DFT results

Formula & Symmetry & Functional & Remark & top zone-centre optical mode [cm⁻¹] \\
\hline
Na2PdI6 & I4/mmm & PBE & without LO-TO splitting & 203 \\
CdZn2Te3 & P63mc & PBEsol & without LO-TO splitting & 196 \\
WO3 & Pm-3m & CHGNet 0.3.0 (machine-learned potential) & without LO-TO splitting & 506 \\
NaAuAs & P63/mmc & PET-MAD-S 1.6 (machine-learned potential) & without LO-TO splitting & 203 \\